Calculated properties

Crystal & Symmetry & Case & Method & Remark & Formation energy E_f [eV] \\
\hline
CoNiW2P4 & P-3m1 & neutral Ni-on-Co antisite, 32-atom cell, from the pure elements & HSE06 & doubtful: it includes the strain energy of another functional's geometry & -0.24 \\
Mg₂ScZn & F4̄3m & neutral scandium vacancy, 32-atom simulation cell, with respect to the elemental phases & HSE06 & doubtful: it includes the strain energy of another functional's geometry & -0.37 \\
AgAu₂ & Pnma & neutral gold vacancy (site 2 of 2), 24-atom cell, Au-rich growth conditions & PBEsol & - & 0.88 \\
Sc3GaAl4N8 & Cm & neutral Cu interstitial, 32-atom cell, from the pure elements & optB88-vdW & doubtful: it includes the strain energy of another functional's geometry & 5.32 \\
GeLa₂Ni₄P₃ & P4mm & neutral phosphorus on the nickel site (next to 2 Ge and 2 P), 30-atom simulation cell, with respect to the elemental phases & HSE06 & doubtful: it includes the strain energy of another functional's geometry & 1.85 \\
Mo₁₀PSi₅ & C2 & neutral molybdenum on the silicon site (next to 10 Mo), 32-atom simulation cell, with respect to the elemental phases & LDA & doubtful: it includes the strain energy of another functional's geometry & 1.71 \\
Co₃Si₅V & I4̄m2 & neutral interstitial oxygen, 36-atom simulation cell, with respect to the elemental phases & r2SCAN & - & -0.98 \\
Ga₂La₅Sn & I4/mcm & neutral lanthanum vacancy (6-fold site), 32-atom simulation cell, with respect to the elemental phases & PBEsol & - & 1.65 \\
BaClN₃ & P2₁/m & neutral nitrogen vacancy (2-fold site), 30-atom simulation cell, with respect to the elemental phases & r²SCAN+rVV10 & - & 0.82 \\
ScPdAuAg & I-4m2 & neutral Au-on-Sc antisite, 32-atom cell, from the pure elements & r²SCAN+SOC & doubtful: it includes the strain energy of another functional's geometry & 2.05 \\
ordered CuIn₀.₅Al₀.₅SSe & C2 & neutral copper vacancy (site 1 of 2), 32-atom simulation cell, with respect to the elemental phases & PBEsol & - & 0.59 \\
Ti2V8GeSi5 & P1 & neutral Ti vacancy, 32-atom cell, from the pure elements & r²SCAN+SOC & doubtful: it includes the strain energy of another functional's geometry & 1.52 \\
BaBe₂N₂ & I4/mcm & neutral nitrogen vacancy, 30-atom simulation cell, with respect to the elemental phases & SevenNet-0+D3(BJ) (machine-learned potential) & - & 4.29 \\
Ba₂BiMg₄Sn₃ & P4̄m2 & neutral bismuth on the barium site, 30-atom simulation cell, with respect to the elemental phases & r²SCAN+SOC & doubtful: it includes the strain energy of another functional's geometry & 3.24 \\
Al₃Ge₂PtY₃ & P6̄2m & neutral germanium on the aluminum site, 27-atom simulation cell, with respect to the elemental phases & r2SCAN & - & 0.76 \\
SrAg2GaSn & Imm2 & neutral Ag-on-Ga antisite, 25-atom cell, from the pure elements & r²SCAN+SOC & doubtful: it includes the strain energy of another functional's geometry & 0.57 \\